amorphous oxide of In and Zn in the atomic ratio 1:1, O atom (bonded to 3 In and 1 Zn at 1.96 to 2.32 Å), quenched structure 3, no defects
functional: r2SCAN with semicore states
remark: such values missed their lab check; a learned potential made the glass
C_Q(¹⁷O): 3.05 MHz

gas-phase reaction between SiH₂I₂ and SiH₂ yielding the insertion product SiH₃SiHI₂
functional: r2SCAN-D4//ωB97X-D3(BJ)
ΔH_rxn at 298 K: -258.7 kJ/mol

BH₃ on the (0001) surface of ruthenium precovered with 5.9 chlorine atoms per nm², A = 1.02 nm²
functional: optB88-vdW//rev-vdW-DF2
remark: the same calculation in rev-vdW-DF2 missed its lab check on clean surfaces
energy of adsorption (negative = exothermic): -2.05 eV
ΔE_ads relative to the clean surface (positive = weaker adsorption): 0.71 eV

Hf₂Ag (I4/mmm), crystal structure from r2SCAN
functional: r2SCAN
a-axis ρ₀λ figure of merit in the constant-mean-free-path approximation: 19.3 ×10⁻¹⁶ Ω m²
resistivity–mean free path product for transport along c, constant-λ approximation: 24.9 ×10⁻¹⁶ Ω m²
ρ×λ figure of merit (constant mean free path, from the isotropic average of the conductivity tensor): 20.9 ×10⁻¹⁶ Ω m²

gas-phase dissociative electron attachment e⁻ + InMeCl2 → InMeCl + Cl⁻
functional: B2GP-PLYP-D3(BJ)//ωB97X-D3(BJ)
remark: not checked against measurements
thermochemical reaction threshold ΔE(0 K): 0.37 eV

HBr adsorbed on the bare (111) facet of Pt, coverage 0.94 per nm², reacted: split into Br (on Pt) and H (on Pt), 1 Br-H bond opened
functional: r2SCAN+rVV10
nonlocal dispersion component of E_ads: -0.29 eV

amorphous In-Ga-Zn oxide (In:Ga:Zn = 3:2:1), O atom (bonded to 1 In and 2 Ga; 3.62 Å from the defect) at an O vacancy holding two H (charge +2; as one H on metal and a hydroxyl; the missing O was bonded to 2 In and 1 Zn; nearest metals In at 1.9 Å, Zn at 2.3 Å, In at 2.6 Å, Ga at 2.9 Å and Ga at 3.3 Å)
functional: HSE06 on r2SCAN geometries
remark: such values missed their lab check; a learned potential made the glass
C_Q(¹⁷O): 5.74 MHz

HF-induced Si–O scission of Si(NHSiH₃)(OSiH₃)(OH)-OSiH₃ (SiON cluster model) in water, associative attack at 1 molar etchant, with 3 more water molecules included explicitly
functional: r2SCAN-D4/SMD//B3LYP-D4
remark: this method missed its lab check; in ωB97M-V/SMD it lies below a neighboring minimum, so is no barrier from that side
free energy of the hydrogen-transfer transition state TS2 with respect to the isolated reactants at 25 °C: 32.6 kJ/mol
relative Gibbs energy of TS3 (Si-O scission, 25 °C, separated reactants = 0): 40.7 kJ/mol